DFT results

r2SCAN-D4/SMD//B3LYP-D4 gives the aqueous cleavage of the Hf-O bond of Hf(OH)3-OHf(OH)3 (a cluster model of HfO2) by OH⁻ (no further explicit waters, etchant at 1 mol/L, hydrolysis) (remark: this method missed its lab check; the metal has fewer neighbors than in many solids, so may react far more easily than its film; the metal may hold too few waters; with so few waters the separated reactants lie too high, so the etchant seems too reactive; ωB97M-V's barriers on metals are below measured ones; forms with a further bridge, which can be much lower, were left out) a Gibbs energy of activation at 25 °C taken as the largest increase from the reactants or any preceding minimum of 89.5 kJ/mol and a log10 of the reaction rate per bond in 1/s from the Eyring equation at 25 °C with 1 M etchant of -2.9.
ωB97M-V/SMD//B3LYP-D4 predicts that the aqueous-phase F⁻ attack that cleaves the Si–N bond of the SiN_x model cluster Si(NH2)2F-NHSiH3 (1 M etchant, 3 more waters treated explicitly, associative channel) (remark: this method missed its lab check; ωB97M-V's Si-N barriers are far below those from measured etch rates) has a Gibbs energy of activation at 25 °C taken as the largest increase from the reactants or any preceding minimum of 71.7 kJ/mol, a log10 of the reaction rate per bond in 1/s from the Eyring equation at 25 °C with 1 M etchant of 0.2 and a log_10 of the per-bond second-order Eyring rate constant (M⁻¹ s⁻¹) at 25 °C in the dilute limit of 0.2.
LC-ωPBE-D3(BJ)/SMD//B3LYP-D4 gives the aqueous cleavage of the Ge-Ge bond of GeH2(GeH3)-GeH3 (a cluster model of germanium) by HF with HCl (3 additional explicit water molecules, 1 M preassociated etchant, direct pathway without adduct formation) (remark: this method missed its lab check; ωB97M-V's barriers for Ge and SiGe are far above those from measured etch rates) a Gibbs energy of activation at 25 °C taken as the largest increase from the reactants or any preceding minimum of 172.2 kJ/mol and a log10 of the per-bond transition state theory rate in s⁻¹ at 25 °C with 1 M preformed etchant complex of -17.4.
DLPNO-CCSD(T)/CBS//B3LYP-D4 plus ωB97M-V/SMD solvation predicts that the aqueous cleavage of the Si-Si bond of Si(BH3⁻)(SiH3)(OH)-SiH3 (a cluster model of silicon with boron) by HF (3 further explicit waters, etchant at 1 mol/L, direct path with no adduct) (remark: this method missed its lab check) has a Gibbs energy of activation at 25 °C taken as the largest increase from the reactants or any preceding minimum of 111.8 kJ/mol and a log10 of the reaction rate per bond in 1/s from the Eyring equation at 25 °C with 1 M etchant of -6.8.
LC-ωPBE-D3(BJ)/SMD//B3LYP-D4 predicts that the aqueous cleavage of the Si-N bond of Si(NH2)3-NH2 (a cluster model of silicon nitride) by F⁻ with NH4⁺ (3 further explicit waters, etchant at 1 mol/L, its parts already together, associative path) (remark: this method missed its lab check; ωB97M-V's Si-N barriers are far below those from measured etch rates) has a Gibbs energy of activation at 25 °C taken as the largest increase from the reactants or any preceding minimum of 41.2 kJ/mol and a log10 of the per-bond transition state theory rate in s⁻¹ at 25 °C with 1 M preformed etchant complex of 5.6.
ωB97M-V/SMD//B3LYP-D4 gives the aqueous cleavage of the Si-H bond of Si(SiH3)(PH2)(OH)-H (a cluster model of silicon with phosphorus) by OH⁻ (1 M etchant, 3 more waters treated explicitly, associative channel) (remark: this method missed its lab check) a Gibbs energy of activation at 25 °C taken as the largest increase from the reactants or any preceding minimum of 53.5 kJ/mol, a log10 of the reaction rate per bond in 1/s from the Eyring equation at 25 °C with 1 M etchant of 3.4 and a log_10 of the per-bond second-order Eyring rate constant (M⁻¹ s⁻¹) at 25 °C in the dilute limit of 6.3.
ωB97M-V/C-PCM//B3LYP-D4 gives the aqueous cleavage of the In-N bond of In(OH)2(H2O)-NHIn(OH)2(H2O) (a cluster model of InN) by HCl (3 further explicit waters, etchant at 1 mol/L, its parts already together, a path on which the metal first binds the new group) (remark: this method missed its lab check; the metal has fewer neighbors than in many solids, so may react far more easily than its film; the metal may hold too few waters; ωB97M-V's barriers on metals are below measured ones; forms with a further bridge, which can be much lower, were left out) a Gibbs energy of activation at 25 °C taken as the largest increase from the reactants or any preceding minimum of 62.0 kJ/mol and a log10 of the per-bond transition state theory rate in s⁻¹ at 25 °C with 1 M preformed etchant complex of 1.9.
ωB97M-V/SMD//B3LYP-D4 gives the aqueous oxidation of the Si-C bond of SiF3-CH3 (a cluster model of a low-k organosilicate) by peracetic acid (pathway other than the lowest located, oxidation via two or more elementary steps, 3 additional waters treated explicitly, 1 molar etchant) (remark: this method missed its lab check; probably too high, as this functional overestimates saddles with a long O-O bond) a Gibbs energy of activation at 25 °C taken as the largest increase from the reactants or any preceding minimum of 139.1 kJ/mol.